Computed values

compound  space group  case  theory  remark  result
otherwise H-passivated (110) surface of Si  -  band of the bend of SiH bonded to three Si (4 modes per cell) at the reacting site after the step AsH3(g) → AsH2* + H* (at two bonded surface atoms (bare Ge and bare Ge)), cell covering 1.3 square nanometres  PBEsol  not checked against measurements; the product may have lower forms  IR band intensity per simulation cell (electric field along the surface normal) 1.3 km/mol
Ru2Al3  I4/mmm  Ta migration by the vacancy mechanism, starting from Ta on Ru's site and a vacancy of Ru, whose lowest pair has Ta moved to Al's site  r2SCAN  -  Q_Bader(Ta), lowest-energy state 1.16 e; magnetic moment of the tantalum atom in the minimum-energy configuration 0 μB; defect relaxation volume in the ground state 7.3 Å³; closest Ta-Ru contact in the lowest-energy structure 2.57 angstrom; closest Ta-Al contact in the lowest-energy structure 2.78 angstrom
protonolysis reaction ReCl5(g) + HCOOH(g) → Re(HCOO)Cl4(g) + HCl(g)  -  -  PBE0-D3(BJ)//ωB97X-D3(BJ)  the same calculation in ωB97M-V missed its lab check on transition metals' reaction enthalpies; strong spin-orbit coupling is left out  heat of reaction ΔH at 298 K 9.1 kJ mol⁻¹
amorphous Ga2O3  -  O atom (bonded to 3 Ga; 2.88 Å from the defect) (the lower in coupling of 2 such) at an O vacancy holding one H (charge -1; as H on metal; the missing O was bonded to 3 Ga; nearest metals Ga at 1.6 Å, Ga at 1.9 Å, Ga at 2.1 Å, Ga at 3.2 Å and Ga at 3.4 Å)  HSE06 on r²SCAN geometries  such values missed their lab check; a learned potential made the glass; metals trap two of the electrons  ¹⁷O quadrupole coupling C_Q (eQV_zz/h) 5.70 MHz